Formula  System  Functional  Remark  Smallest-magnitude principal component of A(²⁷Al) [MHz]  Intermediate-magnitude principal value of the ²⁷Al hyperfine tensor [MHz]  ²⁷Al principal hyperfine constant Aii (largest in magnitude) [MHz]
aluminum nitride (AlN)  pair made of substitutional lithium on the aluminum site and substitutional calcium on the aluminum site, charge -2, spin 1/2, about Cs symmetry, nucleus: Al with 4 N at 1.88 to 1.91 Å, 3.21 Å from the atom with the most spin  HSE06  the isotropic part lacks core polarization  0.36  0.42  2.28